DFT results

AlN(10-10), starting from the clean surface, with 2.2 N per nm² each exchanged for 3 Cl, lateral cell area of 0.93 nm² by r2SCAN+rVV10 → mean Bader charge (added Cl bonded to 2 Al) -0.86 e, mean Cl-Al bond length (added Cl bonded to 2 Al) 2.312 Å
surface obtained by adsorbing 0.8 HF per nm² on bare a-HfO2, lateral cell area of 1.20 nm² by r2SCAN+rVV10 (remark: one patch of a glass that a learned potential made) → mean Bader charge (added F bonded to 1 Hf) -0.72 e, mean F-Hf bond length (added F bonded to 1 Hf) 1.908 Å
clean p(2×2)-reconstructed Si(100) surface with asymmetric (buckled) dimers after uptake of 10.2 F atoms/nm², lateral cell area of 1.18 nm² by r2SCAN+rVV10 (remark: a rebuilt layer, which a real surface needn't reach) → mean Bader charge (added F bonded to 1 Si) -0.87 e, mean F-Si bond length (added F bonded to 1 Si) 1.592 Å
hydroxylated α-Al2O3(0001), with 15.3 bridging OH per nm², after adsorbing 1.5 HF per nm², 1.37 nm² cell by r2SCAN+rVV10 (remark: a rebuilt layer, which a real surface needn't reach) → mean Bader charge (added F bonded to 2 Al) -0.91 e, mean F-Al bond length (added F bonded to 2 Al) 1.846 Å